Q: What does PBE+D3(BJ) give for NbWS4 in P-6m2 (+2% uniaxial strain along [11-20], other dimensions held)?
A: The D(E) averaged from about 0.2 eV below to about 0.2 eV above EF is 0.434 states/eV per atom, the ΔE vs. the undeformed cell is 4.656 meV per atom and the uniaxial stress (+ tensile, − compressive) is 4.078 GPa.

Task: estimate the r2SCAN+rVV10 result for Ge2SSe3 in P3m1 (on the lattice of Ti2SSe3).
Answer: D(E) averaged from about 0.2 eV below to about 0.2 eV above EF 0.172 states/eV per atom